Simulation summary

- Al3Pt2 in P-3m1, no. 164, N substituting for Pt in an off-center position: LAK + defect scattering theory (remark: not checked against measurements) orientationally averaged specific residual resistivity (dilute limit) 34.9 μΩ cm per at.%
- hydrogenated amorphous silicon carbonitride (SiCN:H) with 39% H (modelled as Si36N22C28H54), reaction Si-C + HBr → Si-Br + H-C of one molecule with one Si-C bond, at one 1.87 Å bond picked as typical, with the attacked Si bonded to 1 N and 3 C, and the leaving C to 2 H and 2 Si at angles of 105°, 113° and 117° to the bond: PBE0-D3(BJ) on r²SCAN+rVV10 geometries (remark: barely checked against measurements; the glass is a bond-switching model; other bonds change too; probably about 0.2 eV too low, to judge by coupled cluster on molecules; the highest of 2 saddles) saddle-point energy (isolated molecule + pristine glass taken as zero) 1.82 eV, activation energy relative to the molecule's lowest-energy state next to the bond 2.29 eV
- clean RuAl(110), surface Ru atom (bonded to 6 Al and 4 Ru, and to Cl of the adsorbate; level with the adsorbate-free surface's top heavy atom; one of 3 alike) beside reacted MoOCl4 (split into Cl3MoO (on Al and Ru) and Cl (on Al and Ru)), coverage 1.00 per nm²: PBEsol ΔSCF on r²SCAN+rVV10 geometries (remark: its lab check passed, but had no case like this; its calibration, in a metal, may not carry over; other products may be lower) Ru 3d5/2 core-level binding energy relative to E_F (calibrated against one experimental peak) 278.65 eV
- a-Si3N4 with an areal density of 4.3 per nm² for NH2 and 4.3 per nm² for NH, HfCl4 adsorbed on a full inhibitor layer of benzoic acid (bound by PhCOOH + NH2* → C7H5O2* + NH3; 4.3 per nm²), less one molecule per cell,, 1.16 nm² cell: r²SCAN+rVV10 (remark: not checked against measurements; one patch of a glass that a learned potential made; the slab has a lower form) adsorption energy for molecular (undissociated) adsorption, negative if favourable -0.61 eV
- Sn3Zr5C in P63/mcm, no. 193, r2SCAN structure: HSE06 + Boltzmann transport with a constant relaxation time (remark: the same calculation in r2SCAN missed its lab check on Hall coefficients for a constant mean free path; so anisotropic that a polycrystal's value can lie far from the mean) weak-field ordinary Hall coefficient at 295 K with the magnetic field along the a axis -6.12 ×10⁻¹⁰ m³/C, 295 K low-field ordinary Hall coefficient (B along c, electrons negative, holes positive) -10.0 ×10⁻¹⁰ m³/C, directionally averaged low-field Hall coefficient R_0 at T = 295 K -7.42 ×10⁻¹⁰ m³/C
- titanium mononitride in Fm-3m, no. 225, silver diffusion via vacancies, on N's site, paired with a vacancy of N: RPBE on r²SCAN geometries (remark: not checked against measurements; activation energies built on it missed their lab check) migration energy for three-dimensional diffusion 3.15 eV, highest saddle-point energy for solute jumps, relative to the most stable solute–vacancy pair 1.80 eV
- B on Se's site in free-standing monolayer InSe: DFT-HSE06 (remark: a lower bound, as the guest's own compounds aren't counted; not checked against measurements) In-rich formation energy for charge state q = 0, with boron supplied from α-B 3.44 eV, Se-rich formation energy for charge state q = 0, with boron supplied from α-B 4.73 eV
- gaseous SnCl2(C2H4), name: dichloro(ethylene)tin: ωB97X-D3(BJ) Hirshfeld charge q(Sn) 0.41 e, Hirshfeld charge q(Cl) per atom -0.26 e, Hirshfeld fragment charge q(C2H4) 0.12 e
- the first transition state in the aqueous cleavage of the Si-N bond of Si(NH2)F2-NH2 (a cluster model of silicon nitride) by water (helped by H3PO4), 3 further explicit waters, etchant at 1 mol/L, associative path; at this point: Si-O forms and H transfer: B3LYP-D4/C-PCM length of the Si–N bond to the leaving group 1.756 angstrom, absolute value of the imaginary frequency 840 cm-1
- H scission step BH2OC(CF3)(CHC(CF3)(O))* → BHOC(CF3)(CHC(CF3)(O))* + H* on the (111) facet of Cu: r²SCAN+rVV10//rev-vdW-DF2 (remark: not checked against measurements) reaction energy for separately adsorbed reactants and products -0.01 eV
- gaseous HfCl2(NH3), name: amminedichlorohafnium: B2GP-PLYP-D3(BJ)//ωB97X-D3(BJ) (remark: not checked against measurements) vertical ionization potential 6.29 eV, IE_ad 5.71 eV
- an isolated pair of neutral Ni and Sb atoms, lowest electronic state found, spin-unrestricted: scalar-relativistic Hartree-Fock (remark: unlike r2SCAN's) net number of unpaired electrons at 1.5 Å 3, net number of unpaired electrons at 1.6 Å 3, net number of unpaired electrons at 1.8 Å 3, net number of unpaired electrons at 2 Å 3, net number of unpaired electrons at 2.2 Å 5